Simulation summary

At the PBEsol + Boltzmann transport with a constant mean free path level, D1a Ni₄W (geometry optimized at the r²SCAN level) (remark: not checked against measurements) shows a relative resistivity change in a transverse magnetic field (orbital effect, averaged over three axes, B times mean free path of 100 T nm) of 0.96 %, a relative resistivity change in a transverse magnetic field (orbital effect, averaged over three axes, B times mean free path of 1000 T nm) of 27 %, an orbital Δρ∥/ρ0 averaged over three axes at Bℓ = 100 T·nm of 0.45 % and an orbital Δρ∥/ρ0 averaged over three axes at Bℓ = 1000 T·nm of 18 %.